Within r²SCAN, rhombohedral cesium protactinium fluoride (CsPaF$_6$) (R$\bar{3}$, No. 148) is found to have a rms displacement at 298 K (Cs, c) of 0.205 Å, a rms displacement at 298 K (Cs, perpendicular to c) of 0.172 Å, a rms displacement at 298 K (Pa, c) of 0.188 Å, a rms displacement at 298 K (Pa, perpendicular to c) of 0.159 Å, a rms displacement at 298 K (F, c) of 0.242 Å and a rms displacement at 298 K (F, perpendicular to c) of 0.198 Å.